Computed values

- layered h-AlN (constrained flat) doped with 2.08 cat.% Mg and with O on 2.08% of the anion sites, zero external stress, random alloy modelled by one Al₄₇MgN₄₇O SQS: r2SCAN+rVV10 effective coordination number of O 4.2, mean bond length at O sites 1.961 Å
- antipolar orthorhombic (Pbca) Hf₀.₅Zr₀.₅O₂ doped with 18.8 cat.% Ge, zero external stress, random alloy modelled by one Hf₁₃Zr₁₃Ge₆O₆₄ SQS: r2SCAN+rVV10 effective coordination number of O 3.0, mean bond length at O sites 2.071 Å
- Mg-doped m-Hf₀.₅Zr₀.₅O₂ (P21/c), 3.12 cat% Mg, with 1.56% compensating O vacancies, film constrained in plane to the (111) net of the polar phase, biaxially strained by -1%, own lowest-energy orientation, alloy modeled by one Zr₁₆Hf₁₅MgO₆₃ SQS: r2SCAN+rVV10 (remark: the monoclinic phase is strongly distorted) effective coordination number of O 3.2, mean bond length at O sites 2.123 Å
- wurtzite GaN with Be on 4.17% of the cation sites and O on 4.17% of the anion sites, stress-free, one quasi-random Ga46Be2N46O2 cell: r2SCAN+rVV10 effective coordination number of O 3.7, mean bond length at O sites 1.988 Å
- non-polar orthorhombic (Pbcn) Hf0.5Zr0.5O2 with Ti on 25% of the cation sites, stress-free, one quasi-random Hf12Zr12Ti8O64 cell: r2SCAN+rVV10 effective coordination number of O 2.8, mean bond length at O sites 2.044 Å
- non-polar orthorhombic (Pbcn) HfO2 with In on 3.12% of the cation sites and Nb on 3.12% of the cation sites, stress-free, one quasi-random Hf30InNbO64 cell: r2SCAN+rVV10 effective coordination number of O 2.9, mean bond length at O sites 2.078 Å
- polar orthorhombic (Pca21) Hf₀.₅Zr₀.₅O₂ with Al on 6.25% of the cation sites and compensating vacancies on 1.56% of the O sites, film constrained in plane to the (111) net of the polar phase, biaxially strained by 0%, own lowest-energy orientation, alloy modeled by one Hf₁₅Zr₁₅Al₂O₆₃ SQS: r2SCAN+rVV10 effective coordination number of O 3.3, mean bond length at O sites 2.113 Å
- antipolar orthorhombic (Pbca) ZrO2 with La on 6.25% of the cation sites and Nb on 6.25% of the cation sites, stress-free, one quasi-random Zr28La2Nb2O64 cell: r2SCAN+rVV10 effective coordination number of O 3.3, mean bond length at O sites 2.146 Å
- La/Gd co-doped ZrO₂ (3.12/3.12 cat.%, antipolar o-phase, Pbca) with 1.56% of its O sites vacant for charge balance, zero external stress, random alloy modelled by one Zr₃₀LaGdO₆₃ SQS: r2SCAN+rVV10 effective coordination number of O 3.4, mean bond length at O sites 2.151 Å
- HfO₂, tetragonal, S.G. P42/nmc, cation sites 6.25% Al and 6.25% P, zero external stress, random alloy modelled by one Hf₂₈Al₂P₂O₆₄ SQS: r2SCAN+rVV10 (remark: the tetragonal cell is distorted, and is tetragonal only on average) effective coordination number of O 2.9, mean bond length at O sites 2.029 Å
- wurtzite Zn0.67Mg0.33O with Y on 4.17% of the cation sites and compensating vacancies on 2.08% of the cation sites, stress-free, one quasi-random Zn29Mg16Y2O48 cell: r2SCAN+rVV10 effective coordination number of O 3.9, mean bond length at O sites 1.976 Å
- monoclinic (P21/c) ZrO2 with Lu on 3.12% of the cation sites and Ta on 3.12% of the cation sites, stress-free, one quasi-random Zr30LuTaO64 cell: r2SCAN+rVV10 effective coordination number of O 3.4, mean bond length at O sites 2.140 Å
- Sc-doped m-Hf₀.₅Zr₀.₅O₂ (P21/c), 6.25 cat% Sc, with 1.56% compensating O vacancies, film constrained in plane to the (111) net of the polar phase, biaxially strained by +3%, own lowest-energy orientation, alloy modeled by one Hf₁₅Zr₁₅Sc₂O₆₃ SQS: r2SCAN+rVV10 effective coordination number of O 3.4, mean bond length at O sites 2.131 Å
- Y,Ce-codoped polar orthorhombic (Pca2_1) ZrO₂ with Y on 12.5% and Ce on 6.25% of the cation sites and compensating vacancies on 3.12% of the O sites, zero external stress, random alloy modelled by one Zr₂₆Y₄Ce₂O₆₂ SQS: r2SCAN+rVV10 (remark: the polar phase is strongly distorted) effective coordination number of O 3.4, mean bond length at O sites 2.165 Å
- Si-doped monoclinic Hf₀.₅Zr₀.₅O₂ (P21/c) with 6.25% of cation sites substituted, zero external stress, random alloy modelled by one Hf₁₅Zr₁₅Si₂O₆₄ SQS: r2SCAN+rVV10 effective coordination number of O 3.1, mean bond length at O sites 2.077 Å
- polar orthorhombic (Pca21) Hf₀.₅Zr₀.₅O₂ with Mg on 6.25% of the cation sites and compensating vacancies on 3.12% of the O sites, (111) thin film under +2% biaxial strain, one quasirandom Hf₁₅Zr₁₅Mg₂O₆₂ supercell: r2SCAN+rVV10 effective coordination number of O 3.3, mean bond length at O sites 2.138 Å
- polar orthorhombic (Pca21) Hf₀.₅Zr₀.₅O₂ with La on 6.25% of the cation sites and compensating vacancies on 1.56% of the O sites, film constrained in plane to the (111) net of the polar phase, biaxially strained by 0%, own lowest-energy orientation, alloy modeled by one Hf₁₅Zr₁₅La₂O₆₃ SQS: r2SCAN+rVV10 effective coordination number of O 3.3, mean bond length at O sites 2.142 Å
- antipolar orthorhombic (Pbca) Hf0.5Zr0.5O2 with Ce on 6.25% of the cation sites, clamped to the polar phase's (001) plane at -1% biaxial strain, in its own lowest orientation, one quasi-random Hf15Zr15Ce2O64 cell: r2SCAN+rVV10 effective coordination number of O 3.4, mean bond length at O sites 2.142 Å
- tetragonal HfO₂ (P42/nmc) whose cation sites are 6.25% Gd and 3.12% Ce and whose O sites are 1.56% vacant for charge compensation, zero external stress, random alloy modelled by one Hf₂₉Gd₂CeO₆₃ SQS: r2SCAN+rVV10 (remark: the tetragonal cell is distorted, and is tetragonal only on average) effective coordination number of O 3.4, mean bond length at O sites 2.148 Å
- antipolar orthorhombic (Pbca) Hf₀.₅Zr₀.₅O₂ doped with 6.25 cat.% Ti, film constrained in plane to the (001) net of the polar phase, biaxially strained by -3%, own lowest-energy orientation, alloy modeled by one Hf₁₅Zr₁₅Ti₂O₆₄ SQS: r2SCAN+rVV10 effective coordination number of O 3.4, mean bond length at O sites 2.123 Å
- tetragonal Hf₀.₅Zr₀.₅O₂ in P42/nmc with Ge at 6.25% of the cation sites and uncompensated O vacancies at 1.56% of the O sites, zero external stress, random alloy modelled by one Hf₁₅Zr₁₅Ge₂O₆₃ SQS: r2SCAN+rVV10 (remark: the tetragonal cell is distorted, and is tetragonal only on average) effective coordination number of O 3.1, mean bond length at O sites 2.111 Å
- Hf₀.₅Zr₀.₅O₂ in the tetragonal P42/nmc structure with Ga replacing 6.25% of the cations, charge-balanced by vacancies on 1.56% of the O sites, film constrained in plane to the (001) net of the polar phase, biaxially strained by 0%, own lowest-energy orientation, alloy modeled by one Hf₁₅Zr₁₅Ga₂O₆₃ SQS: r2SCAN+rVV10 (remark: the tetragonal cell is distorted, and is tetragonal only on average) effective coordination number of O 3.1, mean bond length at O sites 2.112 Å
- layered hexagonal (held flat) Zn0.67Mg0.33O with Be on 8.33% of the cation sites, stress-free, one quasi-random Zn28Mg16Be4O48 cell: r2SCAN+rVV10 effective coordination number of O 4.0, mean bond length at O sites 1.958 Å
- polar orthorhombic (Pca21) Hf₀.₅Zr₀.₅O₂ with In on 12.5% of the cation sites and compensating vacancies on 3.12% of the O sites, zero external stress, random alloy modelled by one Hf₁₄Zr₁₄In₄O₆₂ SQS: r2SCAN+rVV10 effective coordination number of O 3.4, mean bond length at O sites 2.139 Å